| Formula | Case | Theory | Remark | Result |
|---|---|---|---|---|
| polar o-phase (Pca21) HfO2 (101) film with 8 layers of metal ions and vacuum on both sides | polar axis c, 1×2 cell, with 1 × (OH⁻ added on the positive face and H⁺ added on the negative face) per 73 Å² cell | PBEsol on r²SCAN+rVV10 geometries | not checked against measurements; includes the effect of the field from its faces' net charge | slab energy in excess of the bulk crystal and free H2O at 0 K, divided by the total area of both surfaces 1.569 J m-2; excess energy over the bulk monoclinic (P21/c) polymorph and free H2O molecules at 0 K 505.7 meV per cation; H2O adsorption energy per pair of charges placed on the faces, relative to the clean slab (negative if exothermic) -3.637 eV |
| polar o-phase (Pca21) Hf0.5Zr0.5O2 (101) film with 8 layers of metal ions and vacuum on both sides | polar axis c, Hf and Zr in alternate planes, with 2 H2O taken up on each face per 37 Å² cell | r²SCAN on r²SCAN+rVV10 geometries | not checked against measurements; includes the effect of the field from its faces' net charge; it may have no barrier to the lower form; only metastable | slab energy in excess of the bulk crystal and free H2O at 0 K, divided by the total area of both surfaces 0.471 J m-2; excess energy over the bulk monoclinic (P21/c) polymorph and free H2O molecules at 0 K 189.7 meV per cation |